DFT results

Within RPBE on r²SCAN geometries, interstitial zinc in MoP (space group P6̄m2, No. 187) (remark: not checked against measurements) is found to have a solution energy of Zn relative to bulk Zn of 4.59 eV. A rhodium-for-zirconium substitution in ordered Hf₀.₅Zr₀.₅O₂ (space group Cmmm, No. 65) was studied in r²SCAN with HSE06 band edges (remark: less sure for a partly filled d or f shell; the host's gap may be too narrow), where its E(+1/+2) - E_VBM equals 0.67 eV, its E_CBM - E(+1/+2) equals 4.63 eV, its E(0/+1) - E_VBM equals 1.24 eV, its E_CBM - E(0/+1) equals 4.06 eV, its E(-1/0) - E_VBM equals 1.90 eV and its E_CBM - E(-1/0) equals 3.40 eV. N_O defect near the interface between amorphous Al₂O₃ and the amorphous InGaZnO₄ beneath it (at a depth of 0.6 Å in amorphous InGaZnO₄ from interface 2, with 1 Al, 1 Ga and 1 In nearest neighbors) was studied in r²SCAN (remark: one site in one model; one charge is only metastable; the glass itself may hold the carrier; includes a wider rearrangement of the stack; not converged with the cell's size; an unsure charge correction; the same calculation in HSE06 missed its lab check), where its E(+2/+1) − E_V, with E_V of amorphous InGaZnO₄ equals -0.27 eV. Within r²SCAN+rVV10, the etch step (*N)SiF3 + HF(g) → *NH + SiF4(g) (HF breaking the last Si-N back bond; once the site has reacted with 2 HF) on NH₂/NH-terminated a-Si₃N₄ (4.3 NH₂ nm⁻², 4.3 NH nm⁻²) (reaction site: Si, initial bonds to F: 1.58, 1.58 and 1.58 Å, to N: 1.67 Å, bond broken: 1.67 Å, cell area: 1.16 nm²) (remark: this method missed its lab check on barriers; a higher saddle may lie on the way; its edge-sharing tetrahedra may be unusually reactive; one patch of a glass that a learned potential made; one site of one small amorphous model; the surface is metastable, as it has a lower form) is found to have an activation energy E_a with respect to the adsorbed reactant state of 1.33 eV, an E_TS (relative to separated reactants) of 0.48 eV and a backward barrier from the surface-bound products of 1.00 eV. Fe_Ga at the Ga core of the perfect 60° dislocation in GaAs (space group F4̄3m, No. 216) (Burgers vector 1/2⟨110⟩, line along ⟨110⟩, glide plane (111), core structure: glide set, with a 5/7 ring and a single period, one defect per 16.0 Å of line) was studied in r²SCAN, where its d_NN(Fe) at the dislocation core, q = -1 equals 2.45 Å, its Loewdin partial charge of the iron atom at the dislocation core, for overall defect charge -1 equals 0.96 e, its Hirshfeld moment on the Fe atom at the dislocation core (q = -1) equals 3.39 μ_B, its core-centre distance of the minimum-energy site, charge -1 equals 3.1 Å and its excess Voronoi cell volume in the defect-free core at its preferred segregation site (charge state -1) equals 8.7 %. Substitutional Ir solute on the Hf site at the (0001) deformation fault (I2) in Hf (space group P6₃/mmc, No. 194) was studied in PBEsol on r²SCAN geometries (remark: not checked against measurements; a lower structure may be missing), where its segregation energy at the site closest to the fault plane (negative = bound) equals -0.072 eV and its ΔE_seg (most favorable site near the fault, negative = segregation favored) equals -0.196 eV. Within r²SCAN+rVV10, a regular Si-O bond near the SiO₂/Si(001) interface (0.5 Å into the Si from interface 1, total charge 0, reaction: Si-O + H2O → Si-OH + H-O) (remark: one path at one site in one model; not checked against measurements) is found to have an energy of the initial state with respect to the neutral site plus free H₂O of -0.46 eV, a transition-state energy, E_TS, with the bare neutral site and H₂O in the gas phase as the energy zero of 1.03 eV and a relative energy of the final state (zero: separated neutral site and H₂O gas molecule) of 0.27 eV. A Cl atom (in Cl3Si; bonded to Si; Cl-Si 2.09 Å; one of 2 alike) of the adsorbed product of the step N-H* + SiCl4 → N-SiCl3* + HCl on AlN(101̄0) with coadsorbed NH₂ and H, one on each first-layer Al and N atom, respectively (θ = 1.08 nm⁻²) was studied in r²SCAN ΔSCF on r²SCAN+rVV10 geometries (remark: its lab check passed, but had no case like this; the product may have lower forms), where its E_B(Cl 2p3/2) (adsorbate-free surface E_vac = 0, calibrated to one experimental line) equals 203.11 eV. Within HSE06-D3(BJ)//r²SCAN+rVV10, the etch reaction PdCl2(s) + 2 N2H4(g) → PdCl2(N2H4)2(g) of PdCl₂ in its bulk form (space group Pnnm) (remark: only r2SCAN+rVV10 has a lab check's verdict) is found to have a ΔE_rxn per atom removed (overall reaction) of -0.94 eV. intermediate 2 for water attack cleaving the Si–N bond of Si(NH₂)₃–NH₂, a cluster model of silicon nitride, in aqueous solution (4 further explicit waters, in pure water, associative path; at this point: adduct) was studied in ωB97M-V/SMD//B3LYP-D4, where its Wiberg bond index of the Si–N bond to the leaving group equals 0.37, its IAO net charge q(Si) of the central atom equals 1.73 e, its q_IAO(leaving N) equals -0.77 e and its Wiberg bond order of the new Si–O bond equals 0.58. V_O with added N near the a-SiO₂/a-InGaZnO₄ interface (0.8 Å from interface 1 on the amorphous InGaZnO₄ side) was studied in HISS (remark: one site in one model; a lower structure may be missing; includes a wider rearrangement of the stack; an unsure charge correction; not checked against measurements), where its binding energy of N relative to a free N atom (positive if bound), Fermi level at the VBM of amorphous InGaZnO₄ equals 10.87 eV and its binding energy of N relative to a free N atom (positive if bound), Fermi level at midgap of amorphous InGaZnO₄ equals 5.54 eV. the reaction cyclo[C(CC)CHCHCHCH]* → CHCHCHCHCCC* on Mo(110) precovered with 10.7 O per nm² (1.12 nm² cell) was studied in RPBE//rev-vdW-DF2 (remark: the layer rearranges into a higher form than its reference, and a lower one may exist; the layer has a lower arrangement that the search missed; the barrier may be far too high, as the path may not begin at the reactant's lowest pose), where its barrier height from the adsorbed reactant to the transition state equals 1.55 eV and its reverse activation barrier from the adsorbed product equals 1.03 eV. The reaction SiMe3(NMe2) → SiMe3* + NMe2* (dissociative adsorption) on bare Ti(0001) (1.19 nm² cell) was studied in r²SCAN+rVV10 (remark: not checked against measurements; may bind too weakly, as it quenches the slab's magnetism in r2SCAN+rVV10; r2SCAN+rVV10's magnetism here may be an artefact), where its energy of adsorption before reaction, with negative values for bound states equals -0.96 eV. An O atom (bonded to 3 Hf at 2.03 to 2.24 Å; 2.1 Å from the defect's centre; 1.3 Å into the amorphous HfO2 from the interface) at an O vacancy (charge 0; 1.5 Å into the amorphous HfO2 from the interface) in a stack of amorphous HfO2 on monolayer WSe2 was studied in HSE06 ΔSCF on HSE06+D3(BJ) geometries (remark: atoms' shifts narrowly missed their lab check; one small model of the interface), where its ΔBE(O 1s) vs. the interior mean of defect-free amorphous HfO₂ equals -0.72 eV. the vapor-phase ligand metathesis of HfI₄ with GeH₄ giving HfHI₃ and GeH₃I was studied in transition-state theory with Eckart tunneling on ωB97M-V//ωB97X-D3(BJ) (remark: not checked against measurements), where its decadic logarithm of the fraction of reactive collisions in the infinite-pressure limit at 100 °C equals -21.5, its decadic logarithm of the fraction of reactive collisions in the infinite-pressure limit at 200 °C equals -17.8, its decadic logarithm of the fraction of reactive collisions in the infinite-pressure limit at 300 °C equals -15.4 and its decadic logarithm of the fraction of reactive collisions in the infinite-pressure limit at 400 °C equals -13.6. Within RPBE on rescaled r²SCAN geometries, a free-standing 0.65 nm diameter [0001] nanowire of Ta2N (space group P-3m1) (12 atoms per repeat, as Ta8N4, 300 K, current along the wire) (remark: not checked against measurements; another spin state competes) is found to have a ballistic Landauer conductance at μ − E_F = -0.2 eV of 1.40 G₀, a ballistic Landauer conductance at μ − E_F = -0.1 eV of 1.12 G₀, a ballistic Landauer conductance at μ − E_F = +0.1 eV of 1.48 G₀ and a ballistic Landauer conductance at μ − E_F = +0.2 eV of 2.34 G₀.